## RhPt2Au (P4/mmm)
DFT (r2SCAN) results
real part ε_1 of the complex permittivity for 633 nm light: -19
imaginary part of the dielectric function at 633 nm: 25

## Sr2BiCu3O6 (P4/mmm)
r2SCAN shifted to the HSE06 gap results
long-wavelength index of refraction: 2.32
ε_∞: 5.38
refractive index at 589 nm: 2.50
optical anisotropy Δn in the long-wavelength limit: 0.292
589 nm birefringence: 0.434
direct absorption edge (α = 1 μm⁻¹): 2.59 eV

## CuMgO7P2 (P-1)
DFT (r2SCAN) results
calculated bandgap: 1.9 eV

## C11H14ClNO3S (P-1)
hybrid DFT (HSE06) results
calculated bandgap: 4.9 eV